Calculated properties

| Crystal | Space group | Case | Theory | Volume [Å³/atom] |
|---|---|---|---|---|
| Y3Ni13B2 | P6/mmm | at 1.5 GPa | PET-OMat-S (machine-learned potential) | 12.6 |